compound  symmetry  case  theory  remark  result
MnFePtNi9  P3m1  -  MACE-MPA-0 (machine-learned potential)  -  mean atomic volume 11.6 Å³/atom
α-cadmium indium selenide  -  +1% biaxial strain in the (001) plane  PBEsol  -  directional harmonic mean hole mass ⟨1/mh*⟩⁻¹ 0.814 mₑ; E_strain 0.813 meV atom⁻¹; average in-plane stress (tensile positive) 0.487 GPa
In2AlAs3  Imm2  -  revPBE  -  computed band-gap energy 0.45 eV
KNaTe  Pnma  -  PBEsol  without LO-TO splitting  highest phonon wavenumber at q = 0 (without LO–TO splitting) 174 cm^-1
Pb2SnTiO6  R3m  -  PBEsol  -  minimum optical phonon frequency ω_min at the Γ point (imaginary modes negative) -101.0 cm^-1; mean high-frequency relative permittivity 6.755; long-wavelength refractive index n∞ averaged over polarisation directions 2.599; optical anisotropy Δn (ne − no) -0.032
Mg2CdIn2SiO8  Cm  +1.6% biaxial strain in the (001) plane  rSCAN  -  directional harmonic mean hole mass ⟨1/mh*⟩⁻¹ 2.404 mₑ; E_strain 4.090 meV atom⁻¹; average in-plane stress (tensile positive) 3.625 GPa
BiSbS3  C2/m  -  r2SCAN+rVV10  doubtful: it includes the strain energy of another functional's geometry  formation energy per atom -0.38 eV/atom
antiperovskite Ca3PbO  Pm-3m  -  PBE0  -  computed lowest direct band-gap energy E_dir 0.823 eV